{"formula": "ordered Mg0.2Zn0.8O", "sg": "C2/m, No. 12", "xc": "SevenNet-0 (machine-learned potential)", "formation energy from the elements [eV atom⁻¹]": -1.62}
{"formula": "F3 Mg1 N3 Pd1 Pt2", "sg": "Pm, No. 6", "xc": "GGA-PBE", "formation energy from the elements [eV atom⁻¹]": -0.48}
{"formula": "ZrMoS4", "sg": "P-6m2", "xc": "PBE+D3(BJ)", "formation energy from the elements [eV atom⁻¹]": -1.17}
{"formula": "Al3 Ta1 Ti2", "sg": "Pmmm, No. 47", "xc": "RPBE", "remark": "doubtful: it includes the strain energy of another functional's geometry", "formation energy from the elements [eV atom⁻¹]": -0.34}